With r²SCAN, we obtain for Sr3MgRu2O9 [P-3m1] a formation energy of -2.3 eV/atom.
With r²SCAN, we obtain for GdAg6O8Cl [Fm-3m] a volume of 15 Å³/atom.
Calculations on Cd2Co3O8 [P-1] with r²SCAN+U shifted to the HSE06 gap yield a refractive index at 589 nm (at 16° from c) of 2.75, a refractive index at 589 nm (at 4° from a) of 3.09 and a refractive index at 589 nm (nearly perpendicular to the ac plane) of 3.19.
With r²SCAN, we obtain for CaYRhPd [P4mm] a shear modulus of 31.4 GPa, a Young's modulus of 83.0 GPa, a Poisson ratio of 0.32, a density of 6.77 g/cm³, a hydrostatic bulk modulus of 78.2 GPa and a universal anisotropy index of 0.11.
Calculations on Ti4RuCu [P4/mmm] with r²SCAN yield a unscreened plasma energy of free electrons of 3.83 eV, a least unscreened plasma energy over polarisations of 2.51 eV, a lowest plasmon of 11.28 eV, a sunlight absorbed by an opaque piece of 41 %, a daylight through a 10 nm film of 16 % and a width of hyperbolic range of 0.00 eV.
Calculations on CaB2S4 [R-3] with r²SCAN+SOC yield a valence spin splitting of 0.00 meV, a valence spin splitting coefficient α of 0.00 eV Å, a conduction spin splitting of 0.00 meV and a conduction spin splitting coefficient α of 0.00 eV Å.
With HSE, we obtain for NaPH2 [C2/c] a calculated band gap of 3.1 eV.
With r²SCAN+rVV10 shifted to the HSE06 gap, we obtain for C8H13N2O5P [Pc] a refractive index at 589 nm (at 17° from a) of 1.61, a refractive index at 589 nm (at 41° from c) of 1.72 and a refractive index at 589 nm (along b) of 1.73.